According to HSE06, a pair made of a F-for-O substitution and a F-for-O substitution in m-HfO$_{2}$ (charge -1, spin 1/2, on the O site with 3 Hf at a mean 2.08 Å and the O site with 3 Hf at a mean 2.08 Å, about C1 symmetry, nucleus: Hf with 6 O at 2.03 to 2.34 Å, 3.08 Å from the atom with the most spin) (remark: hardly checked against measurements for such a metal; the orbital term is left out, and may be large; the isotropic part lacks core polarization) has an isotropic ¹⁷⁷Hf hyperfine coupling a of 6.27 MHz and an axial ¹⁷⁷Hf hyperfine coupling b (A∥ = a + 2b) of 4.42 MHz.